DFT results

Q: What does r2SCAN give for a substitutional Nb impurity at the Sn site (Nb_Sn) in rutile SnO₂ (P4₂/mnm) (q = +1)?
A: The radial distance R of the 4 nearest O atoms from Nb is 2.00 Å, the Nb–O bond-stretching stiffness for each of the 4 O atoms closest to Nb is 6.4 eV/Å², the distance from Nb to each of its 5th through 6th closest O neighbors is 2.01 Å and the k_stretch(Nb–O) for the 5th–6th nearest O is 5.2 eV/Å².

Task: estimate the PBEsol result for Nb on In's site in ZnInGaO4 (R3m) (ordered model, charge +2) (remark: its small supercell probably lowers the symmetry).
Answer: radial distance R of the 3 nearest O atoms from Nb 1.97 Å, Nb–O bond-stretching stiffness for each of the 3 O atoms closest to Nb 8.4 eV/Å², distance from Nb to each of its 4th through 5th closest O neighbors 2.07 Å, k_stretch(Nb–O) for the 4th–5th nearest O 2.7 eV/Å², separation between niobium and its 6th closest neighboring oxygen atom 2.09 Å and k_stretch(Nb–O) for the 6th nearest O 1.9 eV/Å²

Q: What does HSE06 give for a substitutional Nb impurity at the In site (Nb_In) in bixbyite In₂O₃ (In site with C2 symmetry, charge state +2)?
A: The radial distance R of the 2 nearest O atoms from Nb is 1.93 Å, the Nb–O bond-stretching stiffness for each of the 2 O atoms closest to Nb is 10.3 eV/Å², the interatomic distance r(Nb–O) to the 3rd through 4th closest O atoms is 1.96 Å, the radial force constant per pair for the 3rd to 4th shortest Nb–O distances is 9.2 eV/Å², the distance from Nb to each of its 5th through 6th closest O neighbors is 2.15 Å and the k_stretch(Nb–O) for the 5th–6th nearest O is 1.7 eV/Å².